First-principles data

Compound; Space group; Functional; Average electron effective mass [m0]
Ga₂SeO₆; P4₂/mnm; r2SCAN meta-GGA; 0.27
GdPaO4; R-3m; r2SCAN meta-GGA; 3.30
TlRhF₄; C2/c; r2SCAN meta-GGA; 3.20
Nd₁₀S₁₉; P4₂/n; r2SCAN meta-GGA; 0.40
CuPt-type InGaAs₂; -; r²SCAN+rVV10; 0.03
C₁₂H₁₁ClO₄S; P1̄; r²SCAN+rVV10; 3.20
AcHS; P63/mmc; r2SCAN meta-GGA; 0.42
Cs2SeS; P21/c; r²SCAN+rVV10; 2.70
Ge(IO₃)₄; P1̄; r²SCAN+rVV10; 1.20
BiFeO₃ (bismuth ferrite); C2/m; r²SCAN+U; 6.30
C₁₃H₁₂BrCl₂NO₅; P1̄; r²SCAN+rVV10; 17.00
ScGaTeO₆; P3̄1c; r2SCAN meta-GGA; 1.30